When Zr2Au4Al3 in Cmce is calculated with DFT (r2SCAN), the nearest neighbours (Au–Al) is 2.53 Å and the nearest neighbours (Zr–Au) is 3.01 Å.
When La4Cd3Tl in R-3m is calculated with DFT (r2SCAN), the nearest neighbours (La–Cd) is 3.36 Å and the nearest neighbours (La–Tl) is 3.42 Å.
We ran r2SCAN+rVV10 on Rb2BaNpSe4 in P2/m and found that its nearest neighbours (Np–Se) is 2.81 Å, its nearest neighbours (Ba–Se) is 3.20 Å and its nearest neighbours (Rb–Se) is 3.36 Å.
We ran DFT (r2SCAN) on SrCuZn2F8 in Cmmm and found that its nearest neighbours (Cu–F) is 1.94 Å, its nearest neighbours (Zn–F) is 2.02 Å and its nearest neighbours (Sr–F) is 2.35 Å.
We ran DFT (r2SCAN) on Ta5Nb5Rh2 in C2/m and found that its nearest neighbours (Nb–Rh) is 2.78 Å, its nearest neighbours (Ta–Nb) is 2.79 Å, its nearest neighbours (Ta–Rh) is 2.79 Å and its nearest neighbours (Nb–Nb) is 2.80 Å.
We ran DFT (r2SCAN) on Ca2MgPt2Ge3 in Cm and found that its nearest neighbours (Pt–Ge) is 2.57 Å, its nearest neighbours (Mg–Pt) is 2.66 Å and its nearest neighbours (Ca–Pt) is 2.92 Å.
When TaMnRuGe in F-43m is calculated with DFT (r2SCAN), the nearest neighbours (Mn–Ge) is 2.61 Å, the nearest neighbours (Ta–Mn) is 2.61 Å and the nearest neighbours (Ta–Ru) is 2.61 Å.
When Ag3FePd3O8 in C2/m is calculated with r2SCAN+U, the nearest neighbours (Fe–O) is 2.02 Å, the nearest neighbours (Pd–O) is 2.02 Å and the nearest neighbours (Ag–O) is 2.03 Å.
When RhGe2 in I4/mcm is calculated with DFT (r2SCAN), the nearest neighbours (Ge–Ge) is 2.53 Å and the nearest neighbours (Rh–Ge) is 2.61 Å.
When BaNi3P3 in Pm-3n is calculated with DFT (r2SCAN), the nearest neighbours (Ni–P) is 2.21 Å and the nearest neighbours (Ba–Ni) is 3.49 Å.
We ran DFT (r2SCAN) on La2AuGa in P4/mmm and found that its nearest neighbours (La–Au) is 3.27 Å and its nearest neighbours (La–Ga) is 3.27 Å.
When Ag3RuI2Cl6 in C2/m is calculated with r2SCAN+rVV10, the nearest neighbours (Ru–Cl) is 2.33 Å, the nearest neighbours (Ag–I) is 2.76 Å and the nearest neighbours (Ag–Cl) is 2.78 Å.
When Ag4SbTe in P4/mmm is calculated with DFT (r2SCAN), the nearest neighbours (Ag–Sb) is 2.84 Å and the nearest neighbours (Ag–Te) is 2.93 Å.
When Sr3MnHf2O9 in P-3m1 is calculated with r2SCAN+U, the nearest neighbours (Mn–O) is 1.90 Å, the nearest neighbours (Hf–O) is 2.04 Å and the nearest neighbours (Sr–O) is 2.80 Å.
We ran r2SCAN+rVV10 on SnBi2Sb in R-3m and found that its nearest neighbours (Sn–Bi) is 3.14 Å and its nearest neighbours (Bi–Sb) is 3.16 Å.
We ran DFT (r2SCAN) on NiCu in Pmma and found that its nearest neighbours (Ni–Ni) is 2.46 Å and its nearest neighbours (Ni–Cu) is 2.47 Å.
We ran DFT (r2SCAN) on NiNb4Se8 in P6_3/mmc and found that its nearest neighbours (Ni–Se) is 2.53 Å and its nearest neighbours (Nb–Se) is 2.57 Å.
We ran DFT (r2SCAN) on ThSc2 in R-3m and found that its nearest neighbours (Sc–Sc) is 3.25 Å and its nearest neighbours (Th–Sc) is 3.34 Å.
When Ba3In8Ga3 in C2/m is calculated with DFT (r2SCAN), the nearest neighbours (In–Ga) is 2.78 Å, the nearest neighbours (In–In) is 2.99 Å and the nearest neighbours (Ba–In) is 3.52 Å.
When YAgAu in P4/mmm is calculated with DFT (r2SCAN), the nearest neighbours (Y–Ag) is 3.01 Å and the nearest neighbours (Y–Au) is 3.02 Å.
When YMg2Si2 in I4/mmm is calculated with DFT (r2SCAN), the nearest neighbours (Si–Si) is 2.34 Å, the nearest neighbours (Mg–Si) is 2.70 Å and the nearest neighbours (Y–Si) is 3.18 Å.
When MoS2 in P-6m2 is calculated with r2SCAN+rVV10, the nearest neighbours (Mo–S) is 2.40 Å.
When Ag2AuSbSe4 in I-4 is calculated with r2SCAN+rVV10, the nearest neighbours (Sb–Se) is 2.55 Å, the nearest neighbours (Au–Se) is 2.57 Å and the nearest neighbours (Ag–Se) is 2.62 Å.
When K3Sc(BO3)2 in P-3m1 is calculated with DFT (r2SCAN), the nearest neighbours (B–O) is 1.38 Å, the nearest neighbours (Sc–O) is 2.13 Å and the nearest neighbours (K–O) is 2.69 Å.
When PaNp2S6 in Immm is calculated with DFT (r2SCAN), the nearest neighbours (Pa–S) is 2.75 Å and the nearest neighbours (Np–S) is 2.83 Å.
When NaLi2Ru6O12 in P-6 is calculated with DFT (r2SCAN), the nearest neighbours (Ru–O) is 1.95 Å, the nearest neighbours (Li–O) is 2.14 Å and the nearest neighbours (Na–O) is 2.52 Å.
When BaMgSiS4 in P2_1/m is calculated with DFT (r2SCAN), the nearest neighbours (Si–S) is 2.09 Å, the nearest neighbours (Mg–S) is 2.45 Å and the nearest neighbours (Ba–S) is 3.21 Å.
When YIrSn in Pnma is calculated with DFT (r2SCAN), the nearest neighbours (Ir–Sn) is 2.69 Å and the nearest neighbours (Y–Ir) is 2.91 Å.
We ran DFT (r2SCAN) on Sc3OsC4 in Immm and found that its nearest neighbours (C–C) is 1.44 Å, its nearest neighbours (Os–C) is 2.19 Å and its nearest neighbours (Sc–C) is 2.35 Å.
When Pd4Pt4Bi in I4/mmm is calculated with DFT (r2SCAN), the nearest neighbours (Pt–Pt) is 2.76 Å, the nearest neighbours (Pd–Pd) is 2.78 Å and the nearest neighbours (Pd–Bi) is 2.85 Å.
When CsPb2IF4 in P4/mmm is calculated with DFT (r2SCAN), the nearest neighbours (Pb–F) is 2.38 Å, the nearest neighbours (Cs–F) is 3.00 Å and the nearest neighbours (Pb–I) is 3.69 Å.
When CsTl2CuCl5 in I422 is calculated with r2SCAN+U+rVV10, the nearest neighbours (Cu–Cl) is 2.25 Å, the nearest neighbours (Tl–Cl) is 3.13 Å and the nearest neighbours (Cs–Cl) is 3.46 Å.